Computed values

At the SevenNet-l3i5 (machine-learned potential) level, V4Cr5 in C2/m shows a bulk modulus B_0 of 237 GPa.